Simulation summary

crystal, system, functional, remark, result
"dehydrated a-SiO₂ surface carrying free OH groups (1.4 per nm²) alongside strained, exposed Si atoms", "C atom (in C4H10Ga; bonded to 2 H, C and Ga; one of 2 alike) of reacted GaEt3 (split into C4H10Ga (on O) and C2H5 (on Si)), coverage 0.69 per nm²", HSE06 ΔSCF on r2SCAN+rVV10 geometries, "not checked against measurements; one small patch, and a learned potential made the glass; the surface is metastable, as it has a lower form; other products may be lower", "core-level C 1s binding-energy shift (relative to C bonded to 2 H, C and Ga in gaseous GaEt3) 0.07 eV"
hydroxylated α-Al₂O₃ (0001) facet with bridge-bonded OH at a surface concentration of 15.3/nm², "C atom (in C9H17N2Zr; bonded to H, 2 C and Zr; one of 5 alike) of the adsorbed product of the step O-H* + ZrCp(NMe2)3 → O-Zr(C5H5)(NMe2)2* + HNMe2, coverage 0.73 per nm²", PBEsol ΔSCF on r2SCAN+rVV10 geometries, not checked against measurements; the product may have lower forms, "core-level C 1s binding-energy shift (relative to C bonded to H, 2 C and Zr in gaseous ZrCp(NMe2)3) -1.58 eV"
"Mo(110), with half a layer of O in threefold hollows (2×1)", "C atom (in C2H5; bonded to 3 H and C) of reacted AlEt3 (split into C4H10Al (on O) and C2H5 (on Mo)), coverage 0.89 per nm²", RPBE ΔSCF on r2SCAN+rVV10 geometries, not checked against measurements; other products may be lower, "core-level C 1s binding-energy shift (relative to C bonded to 3 H and C in gaseous AlEt3, after adding the adsorbate-free surface's work function) -1.18 eV"
(2×2)-O_hcp/Ru(0001) at θ_O = 0.25, "C atom (bonded to H and 2 C, and to Ru of the surface; C-C 1.42 to 1.51 Å, C-surface Ru 2.17 Å) of intact adsorbed thiophene, coverage 0.99 per nm²", r2SCAN ΔSCF on r2SCAN+rVV10 geometries, "not checked against measurements; partly dissociated, with a bond stretched by over 18%; a bond of the surface opens", "core-level C 1s binding-energy shift (relative to C bonded to H and 2 C in gaseous thiophene, after adding the adsorbate-free surface's work function) -1.40 eV; initial-state part of the C 1s shift (relative to C bonded to H and 2 C in gaseous thiophene, after adding the adsorbate-free surface's work function) 1.56 eV; final-state (screening) part of the C 1s shift (relative to C bonded to H and 2 C in gaseous thiophene, after adding the adsorbate-free surface's work function) -2.96 eV"
p(2×2) asymmetric-dimer reconstruction of clean Si(100), "C atom (bonded to 3 H and N; one of 6 alike) of intact adsorbed Al(NMe2)3, coverage 0.85 per nm²", HSE06 ΔSCF on r2SCAN+rVV10 geometries, not checked against measurements, core-level C 1s binding-energy shift (relative to C bonded to 3 H and N in gaseous Al(NMe2)3) -0.20 eV